| crystal | system | functional | remark | n-type Schottky barrier with polarisation pointing away from the interface [eV] | EC − EF at the interface that the polarisation points towards [eV] | hole SBH at the interface on the tail side of the polarization vector [eV] | hole injection barrier at the electrode to which the polarization points [eV] |
|---|---|---|---|---|---|---|---|
| shorted metal-ferroelectric-metal structure of Pca2_1 Hf0.5Zr0.5O2(001) with Mo(110) as top and bottom electrodes | 8 cation planes thick, ordered alloy, bcc Mo strained to fit the film, abrupt single-domain model, polarization counted from cubic fluorite, with Pt in place of the metal of the electrode's first plane at its top interface, polarized away from the top interface | TASK on r2SCAN+rVV10 geometries | the same calculation in HSE06 missed its lab check; an electrode reconstructed | 2.59 | 1.80 | 2.71 | 3.50 |
| a shorted capacitor of polar (Pca21) HfO2 (111) between Ru(0001) electrodes | 6 cation planes thick, hcp Ru strained to fit the film, abrupt single-domain model, polarization counted from cubic fluorite, with 1/2 F added for each outermost cation at its top interface, polarized away from the top interface | r2SCAN+rVV10 | the same calculation in HSE06 missed its lab check | 2.59 | 2.36 | 2.35 | 2.57 |